HSE gives a calcium–copper defect pair (Ca_{Al}–Cu_{i}) in sapphire (Al2O3) (charge -1, spin 1/2, about C3 symmetry, nucleus: O with 4 Al at 1.80 to 2.00 Å, 4.42 Å from the atom with the most spin, mean of 3 alike) (remark: this charge is never the stable one) a principal ¹⁷O hyperfine value (smallest in size) of -9.91 MHz, a principal ¹⁷O hyperfine value (middle in size) of -9.98 MHz, a principal ¹⁷O hyperfine value (largest in size) of -11.7 MHz and a core-polarization part of the isotropic ¹⁷O hyperfine coupling of 0.19 MHz.

HSE predicts that a substitutional manganese impurity at the zirconium site (Mn_{Zr}) in baddeleyite (ZrO2) (charge -2, spin 5/2, about C1 symmetry, nucleus: O with 3 Zr at 2.11 to 2.20 Å and 1 Mn at 2.23 Å, 2.23 Å from the atom with the most spin, mean of 2 alike) has a principal ¹⁷O hyperfine value (smallest in size) of -4.94 MHz, a principal ¹⁷O hyperfine value (middle in size) of -5.08 MHz, a principal ¹⁷O hyperfine value (largest in size) of -7.77 MHz and a core-polarization part of the isotropic ¹⁷O hyperfine coupling of 0.39 MHz.

HSE predicts that Fe on Ga's site in β-Ga2O3 [C2/m] (charge -1, spin 2, on the Ga site with 6 O at a mean 2.00 Å, about Cs symmetry, nucleus: O with 2 Ga at 1.81 Å and 1 Fe at 2.01 Å, 2.01 Å from the atom with the most spin) has a principal ¹⁷O hyperfine value (smallest in size) of -11.6 MHz, a principal ¹⁷O hyperfine value (middle in size) of -12.9 MHz, a principal ¹⁷O hyperfine value (largest in size) of -15.8 MHz and a core-polarization part of the isotropic ¹⁷O hyperfine coupling of 1.15 MHz.

HSE gives a tungsten–vacancy defect pair (W_{Hf}–V_{Zr}) in ordered Hf0.5Zr0.5O2 [Pc] (polar orthorhombic phase, Hf and Zr in alternate (001) planes, charge -3, spin 1/2, about C1 symmetry, nucleus: O with 1 W at 1.77 Å and 1 Zr at 2.20 Å, 1.77 Å from the atom with the most spin) a principal ¹⁷O hyperfine value (smallest in size) of 2.97 MHz, a principal ¹⁷O hyperfine value (middle in size) of -4.15 MHz, a principal ¹⁷O hyperfine value (largest in size) of 8.15 MHz and a core-polarization part of the isotropic ¹⁷O hyperfine coupling of -4.71 MHz.

HSE predicts that a lutetium–lithium defect pair (Lu_{Hf}–Li_{i}) in monoclinic HfO2 [P2_1/c] (charge +1, spin 1/2, about C1 symmetry, nucleus: O with 3 Hf at 2.05 to 2.15 Å, 2.7 Å from the atom with the most spin) has a principal ¹⁷O hyperfine value (smallest in size) of 0.91 MHz, a principal ¹⁷O hyperfine value (middle in size) of 1.13 MHz, a principal ¹⁷O hyperfine value (largest in size) of -23.1 MHz and a core-polarization part of the isotropic ¹⁷O hyperfine coupling of 6.70 MHz.

HSE predicts that a sulfur–tin defect pair (S_{O}–Sn_{Si}) in quartz (SiO2) [P3_221] (charge +3, spin 1/2, about C1 symmetry, nucleus: O with 2 Si at 1.62 Å, 2.86 Å from the atom with the most spin) has a principal ¹⁷O hyperfine value (smallest in size) of -11.5 MHz, a principal ¹⁷O hyperfine value (middle in size) of -11.5 MHz, a principal ¹⁷O hyperfine value (largest in size) of -21.2 MHz and a core-polarization part of the isotropic ¹⁷O hyperfine coupling of 2.23 MHz.

HSE predicts that an arsenic–vacancy defect pair (As_{Ge}–V_{O}) in argutite (GeO2) (charge 0, spin 1/2, about Cs symmetry, nucleus: O with 3 Ge at 1.85 to 1.94 Å, 1.94 Å from the atom with the most spin) (remark: this charge is never the stable one) has a principal ¹⁷O hyperfine value (smallest in size) of -64.9 MHz, a principal ¹⁷O hyperfine value (middle in size) of -65.0 MHz, a principal ¹⁷O hyperfine value (largest in size) of -96.5 MHz and a core-polarization part of the isotropic ¹⁷O hyperfine coupling of 7.41 MHz.

HSE predicts that a gallium–hydrogen defect pair (Ga_{Mg}–H_{i}) in rock-salt MgO (charge +1, spin 1/2, about C4v symmetry, nucleus: O with 1 Ga at 1.85 Å and 5 Mg at 2.11 to 2.17 Å, 3.55 Å from the atom with the most spin) (remark: this charge is never the stable one) has a principal ¹⁷O hyperfine value (smallest in size) of -4.67 MHz, a principal ¹⁷O hyperfine value (middle in size) of -4.67 MHz, a principal ¹⁷O hyperfine value (largest in size) of -8.83 MHz and a core-polarization part of the isotropic ¹⁷O hyperfine coupling of 0.49 MHz.